formula; space group; system; method; remark; min. phonon freq. (25% tensile strain, small-supercell q-points, excl. Γ acoustic modes, imaginary if < 0) [THz]
InP; F-43m; pulled along [100] under a steady isostatic pressure of 4 GPa, otherwise free to deform, stress and strain zeroed after pressurization; r2SCAN meta-GGA; past the first instability in r2SCAN; 1.30